First-principles data

Within r2SCAN, cubic C (Fd-3m) (in tension along [211], other stresses relaxed) is found to have a length of the most stretched C–C bond at 12.5% tensile strain of 1.762 Å and a length of the most stretched C–C bond at 15% tensile strain of 1.846 Å.